Simulation summary

Compound	Symmetry	System	Theory	Remark	Result	observed
W2MoSi6	C222	-	PET-OMat-S (machine-learned potential)	-	lowest zone-center optical phonon frequency (negative if imaginary) 141.1 cm-1	-
parascandolaite (MgKF3)	-	copper replacing magnesium (Cu_{Mg}), 1 in 7	PBE+U+D3	-	calculated max. energy gap near EF 3.726 eV; calculated HOMO-LUMO gap 2.154 eV	-
wurtzite AlP	P63mc	-	GFN1-xTB (tight binding)	-	average volume per atom 21.5 Å^3/atom	-
ordered Ta0.5Nb0.5As0.5P0.5	Imm2, no. 44	-	DFT-r2SCAN	-	density of electronic states g(E) within roughly 0.2 eV on either side of the Fermi level 0.156 states/eV per atom	-
Pb3SiC2	P3m1, no. 156	-	rev-vdW-DF2	-	E_f 0.79 eV/atom	-
Ga2InN3	P63mc, no. 186	lead replacing indium (Pb_{In}), 1 in 6	DFT-PBE	doubtful: it includes the strain energy of another functional's geometry	substitution energy 2.18 eV	-
ordered Mg0.2Cd0.2Zn0.6S	R3m, no. 160	(11-20) surface plane, 5.8 Å film	DFT (LDA)	-	electron affinity χ 3.82 eV	-
Al2Ni3Ti	P-3m1, no. 164	(11-20) surface plane, 4.1 Å film	DFT-PBEsol	-	density of electronic states g(E) within roughly 0.2 eV on either side of the Fermi level 0.711 states/eV per atom	-
BiSb3SeTe5	Cm, no. 8	neutral antisite tellurium on the antimony sublattice (Te_{Sb}) (site 2 of 3), 30-atom cell	PBE+D3(BJ)	-	average outward displacement of the defect's nearest neighbors 0.024 Å; maximum atomic displacement in the host lattice 0.152 Å	-
Zn2KBO3Cl2	R32, no. 155	selenium replacing chlorine (Se_{Cl}), 1 in 8	DFT-PBE	-	total magnetization of the cell 1 μB; maximum local spin moment 0.827 μB	-
SnTaZrSe6	P3m1, no. 156	neutral selenium interstitial (Se_{i}), 36-atom cell, from the pure elements	r²SCAN+D3(BJ)	-	formation enthalpy 2.06 eV	-
Mg3Zn2O5	C2/m	Cu substituting for Zn, 1 in 6	DFT (LDA)	-	total magnetization of the cell 1 μB; maximum local spin moment 0.574 μB	-
β-Si3N4	P63/m, no. 176	neutral silicon interstitial (Si_{i}), 28-atom cell	r²SCAN+rVV10	-	calculated max. energy gap near EF 1.949 eV; calculated HOMO-LUMO gap 1.272 eV	undoped Si3N4 (amorphous): band gap 5.0 eV (approximate value)
Pt2SSe2Te	Pm	-	PBE+D3(BJ)	-	density of electronic states g(E) within roughly 0.4 eV on either side of the Fermi level 0.285 states/eV per atom	-
CdGeN2	P3m1	-	DFT-PBEsol	-	average volume per atom 13.4 Å^3/atom	-
PdTe2	Pa-3, no. 205	(001) surface plane, 10.0 Å film	DFT-PBE	-	surface energy σ 0.26 J/m^2	-